DFT results

B3 beryllium sulfide (ε_[001] = -3%, uniaxial) was studied in GGA-PBE, where its lowest q = 0 optical phonon frequency ν_opt (minus sign if imaginary) equals 564.2 1/cm, its mean high-frequency relative permittivity equals 5.290, its static refractive index n(0) averaged over directions equals 2.300 and its Δn (ne − no) equals -0.028.